Calculated properties

tetragonal AlMg₂CuTe₄(101) (I-4) by DFT (r2SCAN) => surface energy 0.50 J/m2
YVO4 (P21/c), (120) surface by DFT (r2SCAN) => surface energy 0.66 J/m2
monoclinic VOsNa₂O₆(20-1) (C2/m) by DFT (r2SCAN) => surface energy 0.96 J/m2
monoclinic AlCoNa₂O₄(230) (Pc) by DFT (r2SCAN) (remark: may be polar) => surface energy 0.93 J/m2
rhombohedral MgLa₂SiO₆(10-14) (R-3) by DFT (r2SCAN) => surface energy 1.29 J/m2
tetragonal Ni₄Fe₃(105) (I4/mmm) by DFT (r2SCAN) => surface energy 2.32 J/m2
K18VAs5S24 (P-4), (116) surface by DFT (r2SCAN) => surface energy 0.31 J/m2
orthorhombic ScSiO₂N(112) (Pna2₁) by DFT (r2SCAN) (remark: perhaps lowered by a distortion) => surface energy 1.17 J/m2
orthorhombic NiCoGe(100) (Pnma) by DFT (r2SCAN) => surface energy 1.46 J/m2
NiZnP2 (P-3m1), (0001) surface, no spin by DFT (r2SCAN) => surface energy 0.58 J/m2
monoclinic In₄BeZn₂Te₉(112) (C2) by r2SCAN+rVV10 (remark: may be polar) => surface energy 0.54 J/m2
Cu5AuSn2 (Pmm2), (001) surface by DFT (r2SCAN) => surface energy 0.83 J/m2
cubic V₂SiO₄(310) (Fd-3m) by DFT (r2SCAN) (remark: may be polar) => surface energy 1.87 J/m2
tetragonal MnCrTiC(001) (P4/nmm) by DFT-PBEsol => surface energy 2.37 J/m2
Li2C2 (Immm), (101) surface by DFT (r2SCAN) => surface energy 0.35 J/m2
cubic Tc₂La₂O₇(211) (Fd-3m) by DFT (r2SCAN) (remark: may be polar) => surface energy 1.47 J/m2